Computed values

## dissociation of adsorbed HCOOH into adsorbed HCO and OH on Ru(10-15) with 1.8 cyclopentadienyl (Cp) per nm² already adsorbed, 1.69 nm² surface supercell
harmonic transition-state theory on RPBE//rev-vdW-DF2 results
log10 of the forward rate constant in s⁻¹ (200 °C): 7.3
log10 of the forward rate constant in s⁻¹ (300 °C): 8.4
log10 of the forward rate constant in s⁻¹ (400 °C): 9.1
log10 of the backward rate constant in s⁻¹ (300 °C, per site at unit coverages): 3.4

## low quartz (silica), complex formed by a C-on-O substitution and a Cu interstitial (C_O–Cuᵢ), charge +2, spin 1/2, about C1 symmetry, nucleus: Si with 3 O at 1.59 to 1.60 Å and 1 C at 1.85 Å, 1.85 Å from the atom with the most spin
DD-PBE0 on HSE06 geometries results
remark: may be spin-contaminated
net spin on the atom (in its Voronoi cell): 0.016 electrons

## AlP:Zn (F-43m, [Zn] = 1.5×10²¹ cm⁻³, 6.25% of the Al sublattice), periodic dopants in charge state q = 0, undoped lattice parameters from r2SCAN, w/o SOC
r2SCAN results
remark: the same calculation in HSE06 missed its lab check
optical effective mass (undoped host with as many holes in rigid bands): 0.666 m_e
unscreened plasma energy (undoped host with as many holes in rigid bands): 1.77 eV

## zinc-blende ZnS (F-43m), Al on Zn's site next to a vacancy of S, in its lowest form at each charge
r2SCAN results
remark: not checked against measurements
relaxation volume (charge -1, Fermi level at the valence band top): -18.6 Å³
relaxation volume (charge -1, Fermi level at the conduction band bottom): -27.9 Å³
slope of the formation energy with tensile biaxial strain in the (001) plane (charge -1, Fermi level at the valence band top, minimum over orientations): 21 meV/%
slope of the formation energy with tensile biaxial strain in the (001) plane (charge -1, Fermi level at the valence band top, maximum over orientations): 178 meV/%
slope of the formation energy with tensile strain under uniaxial stress along [110] (charge -1, Fermi level at the valence band top, minimum over orientations): -11 meV/%
slope of the formation energy with tensile strain under uniaxial stress along [110] (charge -1, Fermi level at the valence band top, maximum over orientations): 96 meV/%